1. bare TiN(100), WOCl4 adsorbed on a full inhibitor layer of butanethiol (bound by BuSH → C4H9S* + ½ H2; 5.6 per nm²), 1.78 nm² cell: r2SCAN+rVV10 (remark: the adsorbed precursor is ionized, so this holds only at about one per cell; the reference layer relaxed to a lower form) shortest distance from the molecule's O to an inhibitor's H 2.43 Å, precursor W height relative to the top of the undisturbed layer (highest heavy atom) 2.8 Å, Bader charge of the adsorbate -0.43 e